Simulation summary

Q: What does ωB97M-V/SMD//B3LYP-D4 with no outer waters give for aqueous [Ga(OH)3(H2O)2] (trigonal bipyramidal, singlet)?
A: The partial charge on Ga from IAO population analysis is 1.33 e, the IAO charge per coordinated OH group (avg.) is -0.57 e, the mean net charge per inner-sphere water molecule in the intrinsic atomic orbital basis is 0.19 e and the maximum hydrogen IAO charge is 0.437 e.

Task: estimate the ωB97M-V/SMD//B3LYP-D4 with no outer waters result for aqueous [Ga(NH2OH)(H2O)5]³⁺ (octahedral, singlet, ligand bound by 1 O on N, protonated at amine N; ligand, in any protonation state: hydroxylamine).
Answer: partial charge on Ga from IAO population analysis 1.40 e, IAO fragment charge of the NH2OH ligand 0.35 e, mean net charge per inner-sphere water molecule in the intrinsic atomic orbital basis 0.25 e and maximum hydrogen IAO charge 0.457 e

Q: What does ωB97M-V/SMD//B3LYP-D4 with no outer waters give for the aqueous [Ga(N2H5)(OH)(H2O)4]³⁺ ion (octahedral, singlet, ligand bound by 1 amine N, protonated at amine N; ligand, in any protonation state: hydrazine)?
A: The partial charge on Ga from IAO population analysis is 1.37 e, the IAO fragment charge of the N2H5 ligand is 1.16 e, the q_IAO(OH ligand) is -0.50 e, the mean net charge per inner-sphere water molecule in the intrinsic atomic orbital basis is 0.24 e and the maximum hydrogen IAO charge is 0.455 e.

Task: estimate the ωB97M-V/SMD//B3LYP-D4 with no outer waters result for the aqueous [Ga(CH5N)(H2O)5]³⁺ ion (octahedral, singlet, ligand bound by 1 amine N; ligand, in any protonation state: methylamine).
Answer: partial charge on Ga from IAO population analysis 1.40 e, intrinsic atomic orbital charge on the methylamine ligand 0.35 e, mean net charge per inner-sphere water molecule in the intrinsic atomic orbital basis 0.25 e and maximum hydrogen IAO charge 0.457 e

Q: What does ωB97M-V/SMD//B3LYP-D4 with no outer waters give for aqueous-phase [Ga(C2H7NO)(OH)(H2O)3]2+ (octahedral, singlet, ligand bound by 1 alcohol OH and 1 amine N, protonated at coordinated alcohol O; ligand, in any protonation state: ethanolamine)?
A: The partial charge on Ga from IAO population analysis is 1.32 e, the intrinsic atomic orbital charge on the ethanolamine ligand is 0.55 e, the mean net charge per inner-sphere water molecule in the intrinsic atomic orbital basis is 0.23 e, the q_IAO(OH ligand) is -0.55 e and the maximum hydrogen IAO charge is 0.448 e.